First-principles data

We ran DLPNO-CCSD(T)/CBS//B3LYP-D4 plus ωB97M-V/SMD solvation on aqueous-phase Si–O bond scission by H2O in the SiF₃–OB(OH)₂ cluster model of borosilicate glass (associative pathway in pure water, 3 extra explicit H2O) (remark: this method missed its lab check) and found that its Gibbs energy barrier at 25 °C (largest rise from the reactants or any minimum reached first) is 34.8 kJ/mol and its log10 of the Eyring rate per bond in s⁻¹ (25 °C, in pure water) is 6.7.
We ran PBEsol on r2SCAN+rVV10 geometries on a (111) superlattice of perovskite SrTiO3 and CaZrO3 (1 and 1 cation planes in turn, stress-free, space group Pc, pseudocubic axes a ≤ b ≤ c) (remark: not checked against measurements) and found that its mean Born effective charge of O along a is -2.95 e, its mean Born effective charge of O along b is -2.96 e and its mean Born effective charge of O along c is -2.96 e.
We ran transition-state theory on r2SCAN+rVV10 on the reaction SiCl2(g) + H* → SiHCl2* (insertion in a surface bond) at a surface Si atom on H-covered Si0.75Ge0.25(001)-2×1, strained to the lattice of Si (−1.0%) (2.36 nm² cell) (remark: not checked against measurements; one random arrangement of the alloy) and found that its log10 of the rate constant of crossing the barrier in s⁻¹ (from the adsorbed state, 800 °C) is 9.6 and its log10 of the rate constant of crossing the barrier in s⁻¹ (from the adsorbed state, 1000 °C) is 10.0.
We ran CCSD(T)//ωB97X-D3(BJ) on the gas-phase dissociative ionization e⁻ + MeCN → CH2CN + H⁺ + 2 e⁻ (parent molecule: acetonitrile) and found that its thermochemical threshold energy at 0 K is 17.70 eV.
We ran RPBE//rev-vdW-DF2 on the reaction Ru(acac)2(CO)* → Ru(acac)2* + CO* on Ru(0001) (acac: acetylacetonate) (remark: this method puts whole depositions too far uphill) and found that its reaction energy (each species adsorbed separately) is -0.05 eV.
We ran r²SCAN on an O atom (bonded to 1 In, 1 Ga and 1 Zn; 3.26 Å from the defect) at interstitial H (charge -1; as H on metal; nearest metals Zn at 1.7 Å, Zn at 2.1 Å, Ga at 2.5 Å, In at 3.2 Å and Zn at 3.4 Å) in In-Ga-Zn oxide (amorphous, 1:3:2 metal atomic ratio) (remark: not checked against measurements; a learned potential made the glass; usually not the lowest form at this charge; without the cell's charged background, about 0.2 eV higher per unit of positive charge; with the core hole its sign may differ) and found that its initial-state O 1s binding-energy shift (relative to its element's mean in the defect-free film) is -0.13 eV and its initial-state O 1s binding-energy shift (relative to the same atom without the defect) is 0.01 eV.
We ran r2SCAN + T-matrix and Boltzmann transport on interstitial Li in beta-Ga2O3 (space group C2/m) (charge +1, no free-carrier scattering, 1e20 defects/cm³, averaged over directions) (remark: this method missed its lab check on dopants that give free carriers; the defect's scattering is probably a little low) and found that its lattice thermal conductivity at 300 K (free paths limited by boundaries to 20 nm) is 5.53 W/(m K), its lattice thermal conductivity at 300 K (free paths limited by boundaries to 100 nm) is 8.79 W/(m K) and its lattice thermal conductivity at 300 K (free paths limited by boundaries to 1000 nm) is 13.3 W/(m K).
When the C11b MoSi2(110) / CsCl-type RhAl(110) junction (stacking from bottom to top, 8:11 coincidence cell, strain ≤ 2.2%, close-packed rows rotated by 13° from one crystal to the next) is calculated with r2SCAN + Landauer transport (remark: this method missed its lab check on sharp joins of pure metals; an idealized interface; sensitive to the cell, as the crystal has few channels), the specific resistance is 15.9 fΩ m², the mean electron reflection probability (incident from the lower MoSi2) is 58.0 %, the mean electron reflection probability (incident from the upper RhAl) is 89.0 % and the Landauer conductance per area is 0.04626 ×10¹⁵ S/m².
When the gas-phase reaction Rh(MeCp)(chd) → Rh(MeCp) + chd (chd: 1,3-cyclohexadiene) is calculated with ωB97M-V//PBE0-D3(BJ) (remark: not checked against measurements; unsure, as CCSD(T) disagrees), the bond dissociation enthalpy at 298 K is 311.8 kJ/mol, the Gibbs energy of reaction at 298 K and 1 bar is 249 kJ/mol, the Gibbs energy of reaction at 500 K and 1 bar is 204 kJ/mol and the Gibbs energy of reaction at 700 K and 1 bar is 160 kJ/mol.
When h-BN-like GaN with 33.3% Nd substitution on the cation sublattice, layers constrained to be planar (stress-free, Ga₃₂Nd₁₆N₄₈ SQS supercell, one configuration) is calculated with r2SCAN+rVV10 (remark: not checked against measurements), the lattice constant a is 3.566 Å and the lattice constant c is 5.147 Å.
When polar orthorhombic (Pca21) ZrO₂ with Sm on 6.25% of the cation sites and compensating vacancies on 1.56% of the O sites (stress-free, Zr₃₀Sm₂O₆₃ SQS supercell, one configuration) is calculated with GGA-PBEsol (remark: not checked against measurements), the mean optical permittivity is 5.44.
When one NH3 molecule in amorphous Si-O-C network in which 9% of the atoms are C and none are H (model stoichiometry Si₄₂C₁₀O₆₄) (site of lowest insertion energy in one supercell, nearest atom of the unperturbed glass 2.42 Å from its center, tightest contact N–Si 2.03 Å, thermal motion neglected) is calculated with r2SCAN+rVV10 (remark: the glass is a bond-switching model; for the intact gas, which may also react with the glass), the Bader charge of the molecule is 0.08 e, the longest bond length in the molecule is 1.021 Å, the largest displacement of an atom of the glass is 0.33 Å and the strain energy of the glass is 1.00 eV.